Simulation summary

[r²SCAN with HSE06 band edges] triclinic LiGeSe2 [P-1], I-on-Se substitution (ISe), 2i site at (0.26, 0.66, 0.07), under the growth conditions most favorable for the defect: ΔE_f(q = +1) with the Fermi energy at the VBM = -0.15 eV, ΔE_f(q = -1) with the Fermi energy at the VBM = 2.86 eV
[r²SCAN+rVV10 with HSE06 band edges] tetragonal ordered Mg0.5Hg0.5SnAs2 [I-4], Mn-on-Sn substitution (MnSn), 2b site (0, 0, 0.5), under growth conditions most favorable to the defect (remark: further charges may be stable): ΔE_f(q = 0) with the Fermi energy at the VBM = 1.65 eV, ΔE_f(q = -1) with the Fermi energy at the VBM = 1.69 eV, ΔE_f(q = -2) with the Fermi energy at the VBM = 2.36 eV